Computed values

Task: estimate the r2SCAN+D4 result for rock-salt lithium iodide.
Answer: lowest optical phonon frequency ω_opt(Γ) 134 cm^-1, highest zone-centre phonon wavenumber with the longitudinal-optical (LO) correction 281 cm^-1 and lowest principal value of static ε_r 16.96

Task: estimate the r2SCAN+rVV10 result for K₂NaSbSe₂S₂ in #42.
Answer: lowest optical phonon frequency ω_opt(Γ) 63 cm^-1, highest zone-centre phonon wavenumber with the longitudinal-optical (LO) correction 377 cm^-1 and mean polar phonon frequency 109 cm^-1